First-principles data

At the rev-vdW-DF2//r²SCAN+rVV10 level, a neutral Sb atom on Ge's site in clean Ge(001)-2×1 (1.28 nm² cell) (remark: r2SCAN+rVV10 missed its lab check) shows a segregation energy from the ninth to the sixth atomic layer, negative if favourable of -0.14 eV. According to r²SCAN+rVV10, a neutral P atom on Ge's site in clean Ge(001)-(2×1) under −3.0% biaxial strain (1.20 nm² surface cell) (remark: this method missed its lab check) has a segregation energy from the ninth to the sixth atomic layer, negative if favourable of -0.18 eV. At the RPBE//r²SCAN+rVV10 level, a neutral Sn atom on Ge's site in Cl-covered Ge(001)-2×1 (1.28 nm² cell) (remark: r2SCAN+rVV10 missed its lab check) shows a segregation energy from the ninth to the sixth atomic layer, negative if favourable of -0.01 eV. According to rev-vdW-DF2//r²SCAN+rVV10, a neutral Ga atom on Si's site in clean Si(001)-2×1, calculated in a cell of four dimers (1.18 nm² surface cell) (remark: r2SCAN+rVV10 missed its lab check; may include the trapping of the dopant's carrier) has a segregation energy from the ninth to the sixth atomic layer, negative if favourable of -0.02 eV. According to r²SCAN+rVV10, a neutral P atom on Si's site in Si(001) surface with a 2×1 surface unit cell and Cl termination (2.36 nm² surface cell) (remark: this method missed its lab check) has a segregation energy from the ninth to the sixth atomic layer, negative if favourable of 0.00 eV and a segregation energy from the ninth atomic layer to the top atomic layer, with that site's Cl gone to the gas as ½ Cl2 (negative if favourable) of 1.07 eV. At the RPBE//r²SCAN+rVV10 level, a neutral Sn atom on Si's site in Si(001)-(2×1):H at −1.5% in-plane strain (2.29 nm² supercell) (remark: r2SCAN+rVV10 missed its lab check) shows a segregation energy from the ninth atomic layer to the sixth atomic layer (negative if favourable) of -0.03 eV. According to rev-vdW-DF2//r²SCAN+rVV10, a neutral Pb atom on Si's site in (001)-oriented silicon with a chemisorbed hydrogen adlayer (2×1 reconstruction) (2.36 nm² supercell) (remark: r2SCAN+rVV10 missed its lab check) has a segregation energy from the ninth atomic layer to the sixth atomic layer (negative if favourable) of -0.02 eV. At the r²SCAN+rVV10 level, a neutral Ge atom on Si's site in clean Si(001)-(2×1) under +3.0% biaxial strain (2.51 nm² surface cell) (remark: this method missed its lab check) shows a segregation energy from the ninth to the sixth atomic layer, negative if favourable of 0.00 eV. At the r²SCAN+rVV10 level, a neutral Sb atom on Si's site in clean Si(001)-(2×1) under +1.5% biaxial strain (2.44 nm² surface cell) (remark: this method missed its lab check) shows a segregation energy from the ninth to the sixth atomic layer, negative if favourable of -0.13 eV. According to r²SCAN+rVV10, a neutral As atom on Ge's site in clean Ge(001)-(2×1) under −3.0% biaxial strain (1.20 nm² surface cell) (remark: this method missed its lab check) has a segregation energy from the ninth to the sixth atomic layer, negative if favourable of -0.17 eV. According to r²SCAN+rVV10, a neutral As atom on Si's site in H-terminated Si(001)-(2×1) under +3.0% biaxial strain (2.51 nm² surface cell) (remark: this method missed its lab check) has a segregation energy from the ninth to the sixth atomic layer, negative if favourable of -0.02 eV and a segregation energy from the ninth atomic layer to the top atomic layer, with that site's H gone to the gas as ½ H2 (negative if favourable) of -0.63 eV. At the RPBE//r²SCAN+rVV10 level, a neutral In atom on Si's site in Cl-covered Si(001)-2×1 (2.36 nm² cell) (remark: r2SCAN+rVV10 missed its lab check) shows a segregation energy from the ninth to the sixth atomic layer, negative if favourable of -0.03 eV and a segregation energy from the ninth atomic layer to the top atomic layer, with that site's Cl gone to the gas as ½ Cl2 (negative if favourable) of 0.65 eV. At the r²SCAN+rVV10 level, a neutral C atom on Ge's site in unpassivated, adsorbate-free Ge(001) surface, 2×1 (1.28 nm² surface cell) (remark: this method missed its lab check) shows a segregation energy from the ninth to the sixth atomic layer, negative if favourable of -0.07 eV. According to HSE06-D3(BJ)//r²SCAN+rVV10, a neutral Al atom on Si's site in clean Si(001)-2×1, calculated in a cell of four dimers (1.18 nm² cell) (remark: r2SCAN+rVV10 missed its lab check; may include the trapping of the dopant's carrier) has a segregation energy from the ninth to the sixth atomic layer, negative if favourable of -0.09 eV. At the RPBE//r²SCAN+rVV10 level, a neutral B atom on Ge's site in clean Ge(001)-2×1, strained by −3.0% in its plane (1.20 nm² cell) (remark: r2SCAN+rVV10 missed its lab check) shows a segregation energy from the ninth to the sixth atomic layer, negative if favourable of -0.02 eV. At the r²SCAN+rVV10 level, a neutral C atom on Si's site in Si(001) surface with a 2×1 surface unit cell and Cl termination (2.36 nm² surface cell) (remark: this method missed its lab check) shows a segregation energy from the ninth to the sixth atomic layer, negative if favourable of -0.03 eV.